HSE06 gives Zr2NiS4 (Cm) (-3% uniaxial strain along [010]) a calculated band gap of 0.55 eV.
HSE06 predicts that Ir5GaAl4 (P4/mmm) (+3% shear strain between [110] and [001]) has a calculated band gap of 0.00 eV.